Computed values

LDA gives orthorhombic AgCaNi [Imma] a density of states N(E) averaged over approximately E<sub>F</sub> ± 0.2 eV of 0.482 states/eV per atom.

HSEsol predicts that tetragonal Co<sub>3</sub>HfZn<sub>2</sub> [P4/mmm] (remark: doubtful: the cell isn't fully relaxed) has a density of states N(E) averaged over approximately E<sub>F</sub> ± 0.2 eV of 0.261 states/eV per atom, a spin polarisation near the Fermi level of 18.53 % and a largest on-site spin moment of 2.013 μ_B.

BEEF-vdW gives AlB2-type tantalum diboride [P6/mmm] (-1.2% isotropic strain within the (10-10) plane) a density of states N(E) averaged over approximately E<sub>F</sub> ± 0.2 eV of 0.349 states/eV per atom, an avg. Fermi velocity v<sub>F</sub> of 8.494 10⁵ m/s, an E<sub>strained</sub> − E<sub>unstrained</sub> of 5.565 meV/atom and a mean in-plane normal stress in the tension-positive convention of -8.035 GPa.

rSCAN gives cubic lanthanum trialuminide [Pm-3m] (remark: doubtful) a density of states N(E) averaged over approximately E<sub>F</sub> ± 0.2 eV of 0.428 states/eV per atom and an avg. Fermi velocity v<sub>F</sub> of 6.404 10⁵ m/s.

HSE12s predicts that V2Cu3Ir3 [P-6m2] (on the lattice of V2Ru3Ir3) has a density of states N(E) averaged over approximately E<sub>F</sub> ± 0.2 eV of 0.403 states/eV per atom.

WC predicts that orthorhombic AlAsNP [P222<sub>1</sub>] has a density of states N(E) averaged over approximately E<sub>F</sub> ± 0.2 eV of 0.114 states/eV per atom.

LDA gives cubic MnPbPd<sub>2</sub> [Fm-3m] (+2.4% isotropic strain within the (001) plane) a density of states N(E) averaged over approximately E<sub>F</sub> ± 0.2 eV of 0.601 states/eV per atom, an avg. Fermi velocity v<sub>F</sub> of 5.146 10⁵ m/s, a spin polarisation near the Fermi level of -9.88 % and a largest on-site spin moment of 3.938 μ_B.

HSE predicts that CaIn3Al [I4mm] (at 2 GPa) has a density of states N(E) averaged over approximately E<sub>F</sub> ± 0.2 eV of 0.211 states/eV per atom.

optB88-vdW gives cubic Cu<sub>7</sub>Ge [Fm-3m] (+1.5% shear deformation between [110] and [001]) a density of states N(E) averaged over approximately E<sub>F</sub> ± 0.2 eV of 0.267 states/eV per atom, an E<sub>strained</sub> − E<sub>unstrained</sub> of 0.608 meV/atom and a σ<sub>shear</sub> of 1.073 GPa.

HSE predicts that MoPt2-type Pt<sub>2</sub>W (-2.25% uniaxial strain parallel to [100]) has a density of states N(E) averaged over approximately E<sub>F</sub> ± 0.2 eV of 0.426 states/eV per atom and an avg. Fermi velocity v<sub>F</sub> of 7.040 10⁵ m/s.

GGA-PBEsol gives trigonal As<sub>2</sub>Au<sub>2</sub>BaLa [P-3m1] (cell parameters taken from BaLaNi<sub>2</sub>As<sub>2</sub>) a density of states N(E) averaged over approximately E<sub>F</sub> ± 0.2 eV of 0.359 states/eV per atom, an intraband plasma frequency ω<sub>p</sub> (isotropic average) of 2.690 eV, an intraband plasma energy for polarisation parallel to the basal plane of 3.196 eV, a directionally averaged resistivity–mean free path product of 30.10 10⁻¹⁶ Ω m² and a product of resistivity and electron mean free path in the ab plane of 21.62 10⁻¹⁶ Ω m².

r2SCAN+D3(BJ) gives 1T-vanadium diselenide (+1.5% shear deformation between [1-100] and [11-20]) a density of states N(E) averaged over approximately E<sub>F</sub> ± 0.2 eV of 0.453 states/eV per atom, an avg. Fermi velocity v<sub>F</sub> of 2.112 10⁵ m/s, a spin polarisation near the Fermi level of 80.70 %, a largest on-site spin moment of 1.307 μ_B, an E<sub>strained</sub> − E<sub>unstrained</sub> of -0.546 meV/atom and a σ<sub>shear</sub> of 0.006 GPa.